First-principles data

the RPA on a reaction (on r2SCAN's orbitals) gives monoclinic sodium metathioantimonite in No. 15 a RPA energy released on O2 uptake of 4.43 eV per molecule.
the RPA on a reaction (on r2SCAN's orbitals) predicts that Zn2TeSe in R3m has a RPA energy released on O2 uptake of 4.73 eV per molecule.
the RPA on a reaction (on r2SCAN's orbitals) gives Bi2TeS2 in No. 166 (reaction: uptake_O2) a RPA energy released on O2 uptake of 4.21 eV per molecule.
the RPA on a reaction (on r2SCAN's orbitals) predicts that Cd4TeSeS2 in No. 121 has a RPA energy released on O2 uptake of 3.80 eV per molecule.